Simulation summary

At the r2SCAN with HSE06 band edges level, a Nb(Ti) center in titanium pyroarsenate (C2/c) shows a unpaired electrons (charge +1) of 0.00, a unpaired electrons (charge 0) of 1 and a unpaired electrons (charge -1) of 0.00.
At the r²SCAN level, a (100)-oriented perovskite EuPdH3 surface (terminated by a half-occupied layer of PdH2, with EuH beneath) shows a moment within spheres of topmost atoms (Eu) of 6.67 μB.